DFT results

Ti2Pt2NiCuZn2 in #115 by PBEsol => lowest optical phonon at the zone centre (negative if imaginary) 45.20 cm⁻¹
Mo3Ru in P2/m by MGGAC => theoretical band gap 0.00 eV; vs measured: Mo3Ru (phase not stated): band gap = 0 eV (a metal, no gap)
Rb2HfBr4I2 in #12, uniaxial [010] strain of +2.4% by N12 => mean electronic relative permittivity 3.420, long-wavelength refractive index (mean over directions) 1.849
AgCuAl2 in #160 by HSE06 (remark: without LO-TO splitting) => highest zone-center phonon frequency 281 cm-1
La4SnSe3 in #139, uniaxial [100] strain of +0.8% by MACE-MPA-0 (machine-learned potential) => energy relative to the unstrained cell 0.805 meV/atom, uniaxial stress, positive in tension 1.054 GPa
GaInAsSb in #25 by r²SCAN => formation energy -0.28 eV/atom
CaO2 in #63 by MACE-MPA-0+D3(BJ) (machine-learned potential) => formation energy -2.21 eV/atom; vs measured: CaO2 (CaC2 type, I4/mmm): formation enthalpy = -157.5 kcal/mol (298 K)
Rb3RhH6 in #225, uniaxial [110] strain of -0.8% by r²SCAN => theoretical smallest direct gap 3.422 eV
RbKCdS2 in #119 by TASK => mean electron effective mass 0.40 m_e
Na2N2C2SO in #6 by r2SCAN+D3(BJ) => volume 16.5 Å³/atom
V3Fe in #223, ε_biax = -2.25% in the (001) plane, all other strains zero by r²SCAN => density of states within about 0.2 eV of the Fermi level 0.725 states/eV per atom, energy relative to the unstrained cell 23.16 meV/atom, mean in-plane stress, positive in tension -14.26 GPa
beta-PbO2 in #136, uniaxial [100] strain of +1.5%, laterally clamped by SOGGA => energy relative to the unstrained cell 1.062 meV/atom, uniaxial stress, positive in tension 2.038 GPa
Cd2SnPbPBi3 in P1, on the lattice of Cd2SnPbPSb3 by PBEsol (remark: doubtful: the cells may differ in a second way, such as a distortion that only some of them made, so their differences needn't come from the stated change) => mean distance to the nearest neighbour 2.671 Å, mean distance from the Bi site to its 4 nearest neighbours 2.977 Å
Ag3Zn5 in #65 by r²SCAN => electron-phonon coupling constant λ 0.423, electrons' mean free path at 300 K 15.91 nm
MgSc2CSb in #123 by SevenNet-0 (machine-learned potential) => volume 18.2 Å³/atom
SiTe2 in #72, +1.5% biaxial strain parallel to (001) by rVV10 (remark: without LO-TO splitting) => highest zone-center phonon frequency 381 cm-1